Calculated properties

Q: What does GGA-PBEsol give for A-type yttrium oxide [P-3m1]?
A: The min. optical phonon freq. at Γ (imag. as negative) is 140.1 cm^-1 and the average high-frequency dielectric constant is 4.503.
Experiment gives Y2O3 (Ia-3) an electronic permittivity of 3.64.

Task: estimate the SevenNet-l3i5 (machine-learned potential) result for V2Ag4GaSi (vanadium silver gallium silicide) [R-3m].
Answer: min. optical phonon freq. at Γ (imag. as negative) 31.36 cm^-1

Task: estimate the PET-OMat-S (machine-learned potential) result for Pt3Au intermetallic [Pm-3m].
Answer: min. optical phonon freq. at Γ (imag. as negative) 104.1 cm^-1

Task: estimate the GGA-PBEsol result for MgCd2Se3 [Imm2].
Answer: min. optical phonon freq. at Γ (imag. as negative) 40.40 cm^-1